Simulation summary

Formula  Space group  System  Functional  Remark  Result
gas-phase ligand-exchange reaction SiH(CH3)3 + Al(CH3)3 → Si(CH3)4 + AlH(CH3)2  -  -  transition-state theory with Eckart tunneling on PW6B95-D3(BJ)//ωB97X-D3(BJ)  not checked against measurements  log₁₀[k∞(100 °C)/(cm³ molec⁻¹ s⁻¹)] -27.7; log₁₀[k∞(200 °C)/(cm³ molec⁻¹ s⁻¹)] -25.1; log₁₀[k∞(300 °C)/(cm³ molec⁻¹ s⁻¹)] -23.3; log₁₀[k∞(400 °C)/(cm³ molec⁻¹ s⁻¹)] -22.0
GaEt3 adsorbed on amorphous Al2O3 with 7.2 OH per nm²  -  intact molecule, surface coverage 0.90 nm^-2  r2SCAN+rVV10  one small patch, and a learned potential made the glass; the surface is metastable, as it has a lower form  shortest bond length between an Ga atom of the adsorbate and an O atom of the surface 2.07 angstrom; largest change in gallium-carbon bond length on adsorption 0.046 angstrom
Pd2Si  No. 189  V_Pd–O complex, most favorable of the nonequivalent Pd sites, O in 2-fold Si coordination, counting the cost of creating the vacancy, chemical potentials of O from gaseous O2 and of Pd from its elemental phase  PBEsol on rescaled r2SCAN geometries  not checked against measurements; the whole cell distorts, so it may depend much on the cell's size  energy of solution ΔE_sol (ZPE not included) 0.45 eV; ΔE_sol (with r2SCAN ZPE correction) 0.48 eV
bare AlN(11-20)  -  reaction H2O(g) → OH* + H* (dissociative adsorption; OH goes to the Al atom and H to the N atom) at two bonded surface atoms (bare Al and bare N), surface supercell of 1.07 nm²  RPBE//r2SCAN+rVV10  not checked against measurements  energy of adsorption before reaction, with negative values for bound states -1.34 eV; energy of the product at the best site found, relative to the separated reactants -1.65 eV
HfSiO4  I41/amd  Nb on Hf's site  r2SCAN meta-GGA  the spin is unsure  number of unpaired electrons per defect of charge +1 0.0; number of unpaired electrons per defect of charge 0 1; number of unpaired electrons per defect of charge -1 2; m_loc(Nb), q = 0, PAW-sphere projection 0.80 μ_B; m_loc(Nb), q = -1, PAW-sphere projection 1.56 μ_B
gaseous Te(iPr)Cl  -  -  PBE0-D3(BJ)  -  dipole moment 2.84 D; HOMO energy, E_HOMO -6.11 eV; calculated energy difference between the LUMO and the HOMO 4.01 eV; vibrational zero-point energy 248.3 kJ mol⁻¹; standard molar entropy at 298 K 372 J/(mol K); harmonic wavenumber of the strongest infrared band 3034 cm^-1
Cu  No. 225  vacancy-mediated zirconium diffusion on the copper sublattice, path: the lowest for long-range travel  DFT (PBEsol)  this method missed its lab check  ΔVm (> 0 if the migration barrier rises under compression) 2.4 Å3; rate of change of the diffusion barrier with equibiaxial tensile strain in the (111) plane, lowest value over orientations -46 meV/%; strain derivative of the migration barrier for biaxial strain in the (111) plane (tensile positive), maximum over orientations -19 meV/%; minimum strain derivative of the migration barrier over orientations, uniaxial stress along [100] (tensile strain positive) -67 meV/%; max. dE_m/dε over orientations (uniaxial stress ∥ [100], tensile ε > 0) 51 meV/%
amorphous Ga-Zn oxide (Ga:Zn = 1:5)  -  O atom (bonded to 3 Zn; 3.54 Å from the defect) at interstitial H (charge +1; as a hydroxyl; nearest metals Ga at 2.3 Å, Zn at 2.6 Å, Ga at 2.7 Å, Zn at 2.9 Å and Zn at 3.1 Å)  HSE06 on r2SCAN geometries  such values missed their lab check; a learned potential made the glass  ¹⁷O QCC (C_Q) 4.45 MHz
A15 Mo3Sn  Pm-3n  r2SCAN structure  r2SCAN with spin–orbit coupling + Boltzmann transport with a constant relaxation time  the same calculation in r2SCAN missed its lab check on Hall coefficients for a constant mean free path; the mean Hall coefficient's sign depends on the scattering that is assumed  295 K ordinary Hall coeff. (low field, − for electrons, + for holes) 0.963 ×10⁻¹⁰ m³/C
hydroxylated ZrO2(-111) in the monoclinic phase, with 4.5 bridging OH/nm²  -  reaction O-H* + Ru(EtCp)2 → O-Ru(EtCp)* + EtCpH (Ru(EtCp)2 = bis(ethylcyclopentadienyl)ruthenium) at a full inhibitor layer of bis(dimethylamino)dimethylsilane (bound by SiMe2(NMe2)2 + H* → SiC4H12N* + C2H7N; 2.3 per nm²), less one molecule per cell,, supercell area of 1.33 nm²  r2SCAN+rVV10  -  r‡(H–C) for the reacting atoms 1.37 angstrom; r‡(Ru–O) for the reacting atoms 2.26 angstrom; r‡(O–H) for the reacting atoms 1.25 angstrom; reacting Ru-C distance at the transition state, shortest of 5 2.20 angstrom; transition-state Ru···C separation, maximum of 5 reacting pairs 2.79 angstrom
amorphous SiO2 with 4.1 OH per nm²  -  reaction O-H* + Ru(EtCp)(dmpd) → O-Ru(EtCp)* + Hdmpd (Ru(EtCp)(dmpd) = (2,4-dimethylpentadienyl)(ethylcyclopentadienyl)ruthenium) at a full inhibitor layer of acetic acid (bound by AcOH + OH* → C2H3O2* + H2O; 3.4 per nm²), 1.45 nm² cell  rev-vdW-DF2//r2SCAN+rVV10  not checked against measurements; from a constrained structure, not a true saddle; one patch of a glass that a learned potential made; the slab has a lower form  energy of the transition state with respect to the separated reactants 1.11 eV; change in transition-state energy due to the inhibitor (inhibited − uninhibited, most favorable site on each) 1.62 eV
Cu2ScAl  Fm-3m  r2SCAN structure  LAK  -  Sharvin conductance per unit area through the (001) plane 0.549 ×10¹⁵ S/m²; Sharvin conductance per unit area through the (110) plane 0.573 ×10¹⁵ S/m²; Sharvin conductance per unit area through the (111) plane 0.611 ×10¹⁵ S/m²
Al7BN8  No. 8  interstitial chlorine, chemically ordered alloy  DD-RSH-CAM  a lower state may be missing; this method missed its lab check  lower limit of the stable charge states -1 e
baddeleyite-type HfO2  -  interstitial hydrogen paired with aluminum substituting for hafnium, charge +1, spin 1/2, about C1 symmetry, nucleus: O with 3 Hf at 2.05 to 2.15 Å, 2.61 Å from the atom with the most spin  HSE06 hybrid DFT  a lower, rearranged state exists  ¹⁷O Fermi contact term -12.7 MHz; uniaxial hyperfine constant b of the oxygen-17 nucleus (A∥ = a + 2b) -14.0 MHz; N↑ − N↓ in the atom's Voronoi cell 0.081 electrons; s contribution to the site's PAW-sphere spin magnetisation 0.002 electrons; p-projected spin magnetization within the atom's PAW sphere 0.072 electrons
SiBr3I/MoSi2(10-11) (hexagonal phase, Si termination)  -  -  optB88-vdW//rev-vdW-DF2  the same calculation in rev-vdW-DF2 missed its lab check  adsorption energy, with more negative values meaning stronger binding -0.74 eV; formation energy (gas-phase reference states: HBr, SiH4, HI, H2) -3.73 eV
adlayer of CH3O on the Si-terminated (10-12) surface of NbSi2  -  A = 1.53 nm²  optB88-vdW//rev-vdW-DF2  not checked against measurements; the surface itself rearranges  E_f/adsorbate (mean) at 7.8 per nm², gas references CH4, H2O and H2 -0.16 eV; E_f/adsorbate (mean) at 8.5 per nm², gas references CH4, H2O and H2 -0.10 eV; E_f/adsorbate (mean) at 9.1 per nm², gas references CH4, H2O and H2 0.00 eV; E_f/adsorbate (mean) at 11.7 per nm², gas references CH4, H2O and H2 0.33 eV
a-InGaO (In:Ga = 1:1)  -  mean spectrum of 8 random O atoms, non-defective cell, melt-quench realization 3, spectrum broadened by 1 eV, photon energies calibrated using the experimental ZnO peak  LAK with a full core hole on r2SCAN geometries  such values missed their lab check; a learned potential made the glass  E_onset (O K-edge, σ = 0.25 Mb) 532.03 eV; center of mass of the O K-edge XAS spectrum between 528 and 548 eV 538.58 eV; oxygen K-edge absorption peak energy (1st of 3 peaks) 534.5 eV; energy of the 2nd of 3 peaks in the O K-edge XANES 536.9 eV; energy of the 3rd of 3 absorption maxima at the oxygen K edge 539.9 eV
an O vacancy with added F near the interface of amorphous SiO2 on amorphous InGaZnO4 (model 2)  -  3.4 Å into the amorphous InGaZnO4 from interface 2  HSE06 hybrid DFT  one site in one model; includes a wider rearrangement of the stack; a lower structure may be missing; not checked against measurements  F binding energy relative to interstitial F 7.0 Å into a-InGaZnO4, positive if bound, EF at the VBM of a-InGaZnO4 -0.52 eV; binding energy relative to interstitial F 7.0 Å into amorphous InGaZnO4, bound positive, midgap Fermi level of amorphous InGaZnO4 2.56 eV
Ru(0001), with a quarter layer of O in hcp hollows (2×2)  -  C atom (in C8H10O2Ru; bonded to O and Ru, and to 3 Ru of the surface; one of 2 alike) of the adsorbed product of the step Ru(dmbd)(CO)3 → Ru(dmbd)(CO)2* + CO* (dmbd = 2,3-dimethylbutadiene), coverage 0.99 per nm²  PBEsol ΔSCF on r2SCAN+rVV10 geometries  not checked against measurements; the product may have lower forms  chemical shift ΔEb of the C 1s photoelectron line, aligned to vacuum by adding the pre-adsorption work function and referred to C attached to O and Ru in gas-phase Ru(dmbd)(CO)3 -2.15 eV
KTaO3 (perovskite)  -  stress-free, space group Pm-3m, pseudocubic axes a ≤ b ≤ c  DFT (PBEsol)  the same calculation in PBEsol on the r2SCAN+rVV10 structure missed its lab check  ε∞ along a 5.47; ε∞ along b 5.47; optical dielectric constant along the c axis 5.47
Ba/Ta co-doped tetragonal ZrO2 (P42/nmc) with 3.12% Ba and 6.25% Ta on the cation sites  -  stress-free, Zr29Ta2BaO64 SQS supercell, one configuration  r2SCAN+rVV10  -  Bader charge of Ta (average) 3.00 e; Bader charge of Zr (average) 2.69 e; Bader charge of Ba (average) 1.54 e; Bader charge of O (average) -1.34 e
heavily Al-doped Si3Ge (P-4m2) with 2.08% substitution on the Ge sublattice (2.5×10²⁰ cm⁻³)  -  ordered alloy, periodically repeated neutral dopants, lattice constants fixed at the undoped r2SCAN values, no SOC  r2SCAN meta-GGA  the same calculation in HSE06 missed its lab check  calculated band-gap change ΔEg for jellium hole doping of the pure host to the same carrier concentration 0.005 eV; conductivity effective mass of the undoped host with an equal hole concentration in jellium 0.317 m0; unscreened ħω_p (undoped host, same hole concentration in jellium) 1.04 eV
β-Si3N4(10-10) surface with 4.5 NH2 groups and 4.5 NH groups per nm²  -  etch step (*N)3Si(NH2) + HF(g) → (*N)2SiF(NH2) + *NH (HF breaking the Si-N back bond, with a neighbouring group of the surface as the proton's relay), in-plane cell area of 1.32 nm²  HSE06-D3(BJ)//r2SCAN+rVV10  -  calculated pre-reaction bandgap of the thin slab with surface states 4.68 eV; energy of the highest occupied state of the initial slab, referenced to vacuum -5.51 eV; pre-reaction lowest unoccupied energy level of the slab with respect to vacuum -0.84 eV; calculated bandgap of the thin slab with surface states in the adsorbed-product configuration 4.50 eV
gas-phase reaction TaCl5 + HI → TaCl4I + HCl  -  -  ωB97X-D3(BJ)  -  Ta–Cl bond distance (reacting bond, first reactant) 2.27 angstrom; BO_Mayer(Ta–Cl) of the reacting bond in reactant 1 1.22; atomic charge of Ta in the first reactant from Hirshfeld population analysis 0.61 e; R_H–I (reacting bond in reactant 2) 1.61 angstrom; Mayer bond order (MBO) of the reactive H–I bond in the second reactant 0.99